At the r²SCAN level, Ni$_{5}$Ir$_{10}$Au$_{3}$ (P4/mmm) shows a volumetric mass density of 18.80 g/cm^3, a decomposition energy (negative if stable) of 54 meV/atom, a cohesive energy (E$_{coh}$) of 5.78 eV per atom and a DOS at the Fermi level of 0.86 per eV per atom.
According to r²SCAN, HfZrOsIn$_{2}$ (I4mm) has a volumetric mass density of 10.99 g/cm^3, a cohesive energy (E$_{coh}$) of 5.31 eV per atom and a DOS at the Fermi level of 0.435 per eV per atom.
At the r²SCAN level, CaCdHf2O6 (R-3) shows a volumetric mass density of 7.56 g/cm^3, a decomposition energy (negative if stable) of 27 meV/atom and a cohesive energy (E$_{coh}$) of 6.48 eV per atom.
According to r²SCAN, TmAgS$_{2}$ (I4$_{1}$md) has a volumetric mass density of 6.66 g/cm^3 and a decomposition energy (negative if stable) of 18 meV/atom.
According to r²SCAN, Ti$_{3}$RuO$_{8}$ (Immm) has a volumetric mass density of 4.91 g/cm^3, a decomposition energy (negative if stable) of 46 meV/atom, a cohesive energy (E$_{coh}$) of 6.34 eV per atom and a DOS at the Fermi level of 0.05 per eV per atom.
At the r²SCAN level, Pd5GeTe2 (I4/mmm) shows a volumetric mass density of 9.08 g/cm^3, a cohesive energy (E$_{coh}$) of 3.98 eV per atom and a DOS at the Fermi level of 0.378 per eV per atom.
According to r²SCAN, LiNi$_{16}$Ge$_{15}$ (Pm) has a volumetric mass density of 7.99 g/cm^3, a decomposition energy (negative if stable) of 22 meV/atom, a cohesive energy (E$_{coh}$) of 4.45 eV per atom and a DOS at the Fermi level of 0.26 per eV per atom.
At the r²SCAN level, GaO (Pbca) shows a volumetric mass density of 4.96 g/cm^3, a decomposition energy (negative if stable) of -31 meV/atom and a cohesive energy (E$_{coh}$) of 4.57 eV per atom.